r2SCAN+U predicts that Ba$_2$Sr$_3$V$_3$O$_{13}$ (#176) has a magnetization M of 0.00 μB/atom. DFT (r2SCAN) gives the Pb$_2$TiOF$_6$(20$\bar{1}$) surface (#12) a surface energy γ of 0.49 J/m². DD-RSH-CAM with spin-orbit coupling predicts that Sr$_3$Mg$_5$Se$_8$ (#166) has a calculated E$_g$ of 3.45 eV. r2SCAN+rVV10 predicts that Si$_2$O(PO$_4$)$_2$ (#1) has a calculated E$_g$ of 6.51 eV. hybrid DFT (HSE06) predicts that Mg$_3$ZnO$_4$ (#217) has a calculated minimum direct band gap of 5.58 eV. DFT (PBEsol) predicts that Ti$_2$V$_9$Se$_{16}$ (#2) has a maximum local magnetic moment of 1.50 μ_B, a saturation magnetisation μ_0M_s of 0.00 T, an unsigned degree of spin polarisation at E$_F$ of 0.00 % and a magnetic energy difference ΔE = E$_{other}$ − E$_{FM}$ (lowest-energy other order) of -29 meV per magnetic atom. DFT (r2SCAN) predicts that a native O interstitial (O$_{i}$) in Cs$_2$CaSiO$_4$ (#29) has a binding energy of a single interstitial O atom of -0.44 eV, a relaxation volume of one O interstitial of 10.4 Å3 and a change in the cell's net magnetic moment due to a single oxygen interstitial of 0.00 μ_B. DFT (r2SCAN) predicts that Ba$_2$Ca$_{13}$Pt$_6$In$_3$ (#12) has a magnetization M of 0.00 μB/atom. PET-MAD, on structures that it relaxed and DFT didn't predicts that the Zr$_2$CuSb$_3$(001) surface (#115) (remark: on (001), nearest to Cu and Sb) has a co-adsorption energy of neighbouring H$_2$ fragments from a machine-learning interatomic potential at its own optimised geometries of -0.10 eV. DFT (r2SCAN) predicts that the TiFeSi$_2$(010) surface (#55) has a work function of 3.72 eV. DFT (r2SCAN) gives the (701) surface of Na2Tl5Ag3Mg2Hg2S14 (C222) a surface energy γ of 0.39 J/m². DFT (r2SCAN) gives AgRe$_2$N$_4$ (#121) a cell volume per atom of 15.2 Å3/atom. DFT (r2SCAN) predicts that HfFe (Pm-3m) has a mass per unit volume of 12.66 g/cm³, a formation energy ΔE$_{cp}$ relative to the most competing phases of 61 meV atom⁻¹, a crystal binding energy relative to isolated atoms of 5.64 eV/atom and a DOS(E$_F$) of 0.34 per eV per atom. DFT (r2SCAN) predicts that CuMg$_8$Zn$_6$AlTe$_{16}$ (#121) has a magnetization M of 0.00 μB/atom. DFT (r2SCAN) gives NaLa10Ru4Rh6Si10 (I4/mmm) (no spin) a cell volume per atom of 22.2 Å3/atom. DFT (r2SCAN) predicts that Pb$_2$Sc$_4$HfO$_{12}$ (#1) has a formation energy from the elements of -2.90 eV/atom.